[HISS] Ni5Ga2Sb (I4/mmm): density of states within about 0.4 eV of the Fermi level = 0.343 states/eV per atom
[HSE] Ca3Co2O6 (R-3c), Mn substituting for Co (site 1 of 2), 1 in 8: lattice constant a = 9.072 Å, lattice constant c = 10.37 Å, mean distance from the doped site to its 6 nearest neighbours = 1.932 Å, change in volume per atom = 0.492 %
[PET-OMat-S (machine-learned potential)] Hf3CoGe2(001) surface (Pnma), 15.4 Å film: surface energy = 1.63 J/m²
[LDA] SbTe (P-3m1), substitutional Mn on the Sb site (site 1 of 3), 1 in 18 (remark: doubtful: it includes the strain energy of another functional's geometry): substitution energy = 0.71 eV
[HSE] CoPSe (Pca2_1): theoretical widest gap near the Fermi level = 1.694 eV, theoretical gap between filled and empty levels = 1.694 eV
[r²SCAN] MgLaPd4In2(11-20) surface (R-3m), 6.8 Å film: surface energy = 1.10 J/m²
[MACE-MPA-0 (machine-learned potential)] Ba3MgGe2 (Ibam): energy of formation = -0.44 eV per atom
[r²SCAN] monoclinic NaSbS2 (C2/c), (001) surface, 8.5 Å film: electron affinity = 3.88 eV
[HSE] YTaN2O (Pmc21), (110) surface, 9.4 Å film: electron affinity = 2.93 eV
[optB88-vdW] Cu3Sn (P6_3/mmc): density of states within about 0.4 eV of the Fermi level = 0.253 states/eV per atom
[r²SCAN] Ti2RhPtGa2 (P-6m2): density of states within about 0.4 eV of the Fermi level = 0.598 states/eV per atom
[HSE] La2AgAu3Sn4 (P-4m2), neutral missing La atom, 30-atom cell: density of states within about 0.4 eV of the Fermi level = 0.334 states/eV per atom
[r²SCAN] Y2Ge (P31m), neutral missing Y atom (12-fold site), 27-atom cell: density of states within about 0.4 eV of the Fermi level = 1.006 states/eV per atom
[r2SCAN+D3(BJ)-ATM] Hf2Zr3Sb3 (P6_3/mcm), neutral Sb self-interstitial, 32-atom cell: density of states within about 0.4 eV of the Fermi level = 0.639 states/eV per atom
[HSE] V3Ni (Pm-3n): density of states within about 0.4 eV of the Fermi level = 0.829 states/eV per atom
[HSE] double perovskite MgLa2GeO6: lattice constant a = 5.515 Å, lattice constant c = 13.29 Å
[WC] Cd2Zn3Hg3S2Te6 (C2) (remark: doubtful: it includes the strain energy of another functional's geometry): energy of mixing from CdHg3STe3 and CdZn3STe3 in the Pmm2 structure = 2.164 meV/atom
[HSE] WNiAl (Cmmm), (100) surface, 8.1 Å film: density of states within about 0.2 eV of the Fermi level = 0.615 states/eV per atom
[GGA-PBEsol] Ag6Ga4Al2Se9S3 (P1): energy of formation = -0.50 eV per atom
[PET-MAD-S 1.6 (machine-learned potential)] Pb4Si4Ge3C5 (Imm2): volume = 19.0 Å³ per atom
[r²SCAN] ZrRuCoGa (F-43m): lattice constant a = 6.143 Å
[HSE] Au4CuGa2(010) surface (Pbam), 12.0 Å film: work function = 4.67 eV
[GGA-PBEsol] Pd5Ag(010) surface (Cmmm), 11.7 Å film: work function = 5.21 eV
[GGA-PBEsol] Y3NiIn5 (P-62m): density of states within about 0.2 eV of the Fermi level = 0.355 states/eV per atom, shear modulus (Hill average) = 48.46 GPa, Young's modulus (Hill average) = 120.1 GPa, elastic constant C11 = 132.4 GPa, elastic constant C12 = 48.02 GPa, elastic constant C13 = 53.78 GPa